Computed values

Tetraisopropoxohafnium adsorbed on a full inhibitor layer of (dimethylamino)trimethylsilane (bound by SiMe3(NMe2) + H* → SiC3H9* + C2H7N; 2.8 per nm²), less one molecule per cell, on a-SiO2 (4.1 OH/nm²) (1.45 nm² of surface per supercell) was studied in transition-state theory on r2SCAN+rVV10 (remark: not checked against measurements; crowded by its periodic images; one patch of a glass that a learned potential made; the slab has a lower form; with estimated vibrations), where its Arrhenius activation energy of molecular desorption (250 °C) equals 0.78 eV, its log10 of the prefactor of molecular desorption in s⁻¹ (250 °C) equals 19.9, its log10 of the rate constant of molecular desorption in s⁻¹ (150 °C) equals 10.6 and its log10 of the rate constant of molecular desorption in s⁻¹ (250 °C) equals 12.4.